Simulation summary

[PBEsol] bare p(2x2) Si(100) slab with buckled Si–Si dimers, band of the Si-Cl stretch of Cl bonded to Si (mixed with the motion of the slab's own bonds; one mode per cell) at the reacting site after the step HfCl4 → HfCl3* + Cl*, cell area 1.2 nm² (remark: not checked against measurements; the product may have lower forms): integrated IR absorption intensity per cell, polarised along the surface normal = 16 km/mol
[PBEsol] a-SiO2 with 4.1 surface OH sites per nm², band of the scissor of CH2 bonded to two C (mixed with the antisymmetric deformation of CH3 bonded to C; one mode per cell) at the reacting site after the step O-H* + Si(nPr)Cl3 → O-Si(nPr)Cl2* + HCl, cell area 1.5 nm² (remark: not checked against measurements; one small patch, and a learned potential made the glass; the product may have lower forms): integrated IR absorption intensity per cell, polarised along the surface normal = 0.3 km/mol